Within DFT (PBEsol), Ba3HfTi2O9 (barium hafnium titanium oxide) [#8] is found to have a calculated largest energy gap near the Fermi level of 2.152 eV and a calculated E_LUMO − E_HOMO of 2.152 eV.